{"formula": "In₃AlP₂Sb₂", "sg": "Pmm2, orthorhombic", "xc": "r2SCAN+SOC", "formation energy [eV/atom]": -0.3}
{"formula": "CrNi₂Ag", "sg": "P4/mmm, tetragonal", "xc": "hybrid DFT (HSE06)", "remark": "without LO-TO splitting", "highest zone-center phonon [cm-1]": 294}
{"formula": "Pb₂Sn₂S₃Se", "sg": "R3̄m, rhombohedral", "case": "-4.5% uniaxial strain along [0001]", "xc": "DFT (PBEsol)", "calculated band gap [eV]": 0.0}
{"formula": "MgSiPBi", "sg": "I2₁2₁2₁, orthorhombic", "xc": "r2SCAN+D4+SOC", "volume [Å³/atom]": 26}